PET-OMat-S (machine-learned potential) gives CoMnRu4Sb2 [P4/mmm, no. 123] (1 + 1 superlattice) an elastic constant C44 of 92.94 GPa, a Poisson's ratio (Hill average) of 0.318, a longitudinal speed of sound in a polycrystal of 5.103 km/s, a transverse speed of sound in a polycrystal of 2.636 km/s and an elastic Debye temperature of 356.1 K. PET-OMat-S (machine-learned potential) gives MoPd3 [I4/mmm] an elastic constant C44 of 116.9 GPa, a highest zone-centre vibration of the computed cell of 206.8 cm⁻¹, a Poisson's ratio (Hill average) of 0.320, a longitudinal speed of sound in a polycrystal of 5.296 km/s, a transverse speed of sound in a polycrystal of 2.725 km/s and an elastic Debye temperature of 367.8 K. PET-OMat-S (machine-learned potential) predicts that Ga2GeTe [R-3m, no. 166] has an elastic constant C44 of 26.44 GPa, a highest zone-centre vibration of the computed cell of 138.8 cm⁻¹, a Poisson's ratio (Hill average) of 0.336, a longitudinal speed of sound in a polycrystal of 3.610 km/s, a transverse speed of sound in a polycrystal of 1.794 km/s and an elastic Debye temperature of 212.2 K. PET-OMat-S (machine-learned potential) predicts that S4SnZr [I-4, no. 82] has an elastic constant C44 of 8.42 GPa, a highest zone-centre vibration of the computed cell of 366.9 cm⁻¹, a Poisson's ratio (Hill average) of 0.236, a longitudinal speed of sound in a polycrystal of 2.400 km/s, a transverse speed of sound in a polycrystal of 1.411 km/s and an elastic Debye temperature of 147.0 K. PET-OMat-S (machine-learned potential) gives CoHfInPd [P4/nmm, no. 129] an elastic constant C44 of 78.16 GPa, a Poisson's ratio (Hill average) of 0.361, a longitudinal speed of sound in a polycrystal of 4.222 km/s, a transverse speed of sound in a polycrystal of 1.967 km/s and an elastic Debye temperature of 258.6 K. MACE-MPA-0 (machine-learned potential) gives IrNiSi3V [R3m, no. 160] an elastic constant C44 of 53.18 GPa, a highest zone-centre vibration of the computed cell of 317.6 cm⁻¹, a Poisson's ratio (Hill average) of 0.363, a longitudinal speed of sound in a polycrystal of 5.457 km/s, a transverse speed of sound in a polycrystal of 2.530 km/s and an elastic Debye temperature of 346.2 K. rVV10 gives HNbSSe [R3m, no. 160] (2 + 2 superlattice) an elastic constant C44 of 12.22 GPa and a Poisson's ratio (Hill average) of 0.257. SevenNet-0 (machine-learned potential) predicts that AuBaMg2Zn [I4mm, no. 107] (remark: doubtful: it relaxed to a cell whose proportions differ from the given one's by over 8%) has an elastic constant C44 of 15.11 GPa, a Poisson's ratio (Hill average) of 0.371, a longitudinal speed of sound in a polycrystal of 2.882 km/s, a transverse speed of sound in a polycrystal of 1.304 km/s and an elastic Debye temperature of 146.8 K.